1. Cs2NiCl5 (space group I4mm, tetragonal), (1 0 0) slab, 7.2 Å thick: HSE06 calculated band gap 2.00 eV
2. Mn5Al (space group Cmmm, orthorhombic), (1 0 0) slab, 3.9 Å thick: HSEsol calculated band gap 0.00 eV
3. CaTaN2 (space group R-3m, rhombohedral), (10-10) slab, 4.5 Å thick: HSE03+SOC calculated band gap 0.00 eV
4. ordered Ga0.6Al0.4P0.2As0.8 (space group Cm, monoclinic): HISS+SOC calculated band gap 2.23 eV